Si(110), with one H on each top Si atom, etch step (*Si)(*SiH)2SiH + HCl(g) → (*SiH)2SiHCl + *SiH (HCl breaking the Si-Si back bond), 1.25 nm² cell
functional: transition-state theory on HSE06-D3(BJ)//r2SCAN+rVV10 with a ωB97M-V cluster correction
remark: r2SCAN+rVV10 missed its lab check on barriers
log base 10 of the number of barrier crossings per second per open site from the gas at 25 °C and 1 Torr: -35.3
log base 10 of the number of barrier crossings per second per open site from the gas at 250 °C and 1 Torr: -18.8
log base 10 of the number of barrier crossings per second per open site from the gas at 600 °C and 1 Torr: -9.9
log₁₀ of the surface reaction rate constant k (s⁻¹) from the adsorbed state at 25 °C: -28.6